C10H8N12O2Zn2 [No. 15]; r²SCAN+SOC; valence-band spin-splitting energy 0.00 meV; valence-band spin-splitting coefficient α 0.00 eV Å; conduction-band spin splitting Δc 0.00 meV; conduction-band spin-splitting coefficient α 0.00 eV Å
Ba2IrPtZn6 [No. 225]; r²SCAN; volume-specific absorption cross-section σ_abs/V of a small sphere in H₂O (400–700 nm) 10 μm²/μm³; volume-specific absorption cross-section σ_abs/V of a small sphere in H₂O (700–1350 nm) 10 μm²/μm³
Ni5Sn [No. 12]; r²SCAN; bulk elastic modulus 188 GPa
Co3Zn4 [No. 139]; r²SCAN; bandwidth of hyperbolic dispersion 0.00 eV; mean ε2 over 800–2500 nm (interband only, no Drude term) 33
Sr5PbSe6 [No. 12]; r²SCAN+rVV10; average net Bader charge per Sr atom 1.50 e; average net Bader charge per Pb atom 0.97 e; average net Bader charge per Se atom -1.41 e
TlMnInF6 [P-31c]; r²SCAN+U; in-plane (ab) hole effective mass 5.1 mₑ; hole effective mass along the c axis 6.3 mₑ
SrNi4C2 [No. 65]; r²SCAN; average net Bader charge per Sr atom 1.39 e; average net Bader charge per Ni atom 0.21 e; average net Bader charge per C atom -1.11 e
RbNdS2 [R-3m]; r²SCAN+rVV10 shifted to the HSE06 gap; long-wavelength refractive index 2.15; ε∞ 4.64; n(589 nm) 2.26; static electronic birefringence 0.103; birefringence at 589 nm 0.130; Abbe number (νd) 14
RbAc(SO4)2 [No. 2]; r²SCAN; electron density-of-states effective mass 0.50 mₑ; Nc at 300 K 8.9e+18 cm^-3; energy difference between the first and second conduction bands 0.61 eV; mh* 18 mₑ; hole DOS effective mass 14 mₑ; effective density of states for holes at T = 300 K 1.3e+21 cm^-3
NiCoCr4S8 [No. 216]; r²SCAN shifted to the HSE06 gap; direct absorption coefficient at 589 nm 30 per μm; limiting efficiency of a 0.5-micrometre-thick solar cell based on the direct absorption spectrum 19.0 %
TlCrTiCl6 [No. 15]; r²SCAN+U+rVV10; magnitude of the Cr spin magnetic moment with spin-orbit coupling 3.44 μ_B; magnitude of the Ti spin magnetic moment with spin-orbit coupling 0.84 μ_B; total spin magnetization with SOC 5.00 μB per formula unit
Sr2ScPd3Sn4 [No. 115]; r²SCAN; minimum Pd–Sn interatomic distance 2.70 Å; minimum Sc–Sn interatomic distance 2.86 Å; minimum Sr–Sn interatomic distance 3.46 Å
SrMgPaN3 [P21/m]; r²SCAN; average volume per atom 16.8 Å3/atom
C11H11NO2 [No. 4]; r²SCAN+rVV10; Pugh's ratio B/G 1.97; longitudinal wave velocity 3.92 km s⁻¹; shear sound velocity 2.16 km s⁻¹; average elastic wave velocity vm 2.40 km s⁻¹; Debye temp. 347 K; minimum lattice thermal conductivity κ_min 1.1 W/m·K
CaBi2TiO6 [No. 146]; r²SCAN; elastic stiffness C11 166 GPa; elastic stiffness C12 125 GPa; elastic stiffness C13 36.9 GPa; elastic stiffness C33 93.8 GPa; elastic stiffness C44 30.7 GPa; elastic stiffness C14 6.2 GPa
KVO2(SO4) [No. 19]; r²SCAN shifted to the HSE06 gap; long-wavelength refractive index 1.83; ε∞ 3.34; n(589 nm) 1.88; static electronic birefringence 0.092; birefringence at 589 nm 0.102; Abbe number (νd) 18
C15H13NiS4 [No. 2]; r²SCAN+rVV10 shifted to the HSE06 gap; calculated energy difference ΔE (absorption onset minus band gap) 0.03 eV; direct absorption edge (α = 10 μm⁻¹) 1.81 eV; direct absorption coefficient at 589 nm 0.024 per μm; limiting efficiency of a 0.5-micrometre-thick solar cell based on the direct absorption spectrum 12.1 %
Ag2O(SO4) [C2/m]; r²SCAN+SOC; valence-band spin-splitting energy 0.00 meV; valence-band spin-splitting coefficient α 0.00 eV Å; conduction-band spin splitting Δc 0.00 meV; conduction-band spin-splitting coefficient α 0.00 eV Å
Rb2KPdF6 [No. 87]; r²SCAN; max. atomic-sphere spin moment ms 0.61 μ_B
Ba2Pd6AuBi [No. 148]; r²SCAN; unscreened Drude plasma energy 1.74 eV; minimum unscreened ħω_p over polarizations 1.42 eV; −ε1/ε2 at 633 nm 0.04; opaque-surface solar absorptance α_sol 45 %; luminous transmittance of a 10 nm thick film 32 %; bandwidth of hyperbolic dispersion 0.00 eV
BaAl2Se4 [No. 97]; HSE; calculated min. direct gap 4.18 eV; calculated Eg (with SOC) 4.00 eV; calculated minimum direct band gap with spin-orbit coupling 4.15 eV
Ba5Pd6Ge6 [No. 229]; r²SCAN; plasma frequency ωp 3.31 eV; root-mean-square Fermi velocity 4.95 ×10⁵ m/s; ρ0 × λ 24.6 ×10⁻¹⁶ Ω m²
YPdSb2 [No. 129]; r²SCAN; electric field gradient Vzz at Y -1.70 ×10²¹ V/m²; EFG asymmetry (Y) 0.00; electric field gradient Vzz at Pd 3.16 ×10²¹ V/m²; EFG asymmetry (Pd) 0.00; magnitude of the Pd quadrupole coupling constant 50.4 MHz; highest Pd NQR frequency 15.1 MHz
CaCoZn [No. 8]; r²SCAN; plasma frequency ωp 3.42 eV; root-mean-square Fermi velocity 5.43 ×10⁵ m/s; ρ0 × λ 24.8 ×10⁻¹⁶ Ω m²; minimum unscreened plasma frequency 1.99 eV; largest intraband plasma frequency 4.25 eV; ρλ along the most favorable axis 16.0 ×10⁻¹⁶ Ω m²